When β-AgMgSb (space group P4/nmm, tetragonal) is calculated with DFT-r2SCAN, the mass density is 6.236 g/cm^3, the average distance from each atom to its closest neighbor is 2.901 Å and the mean separation ⟨d⟩ between silver and its 9 closest neighbors is 3.054 Å.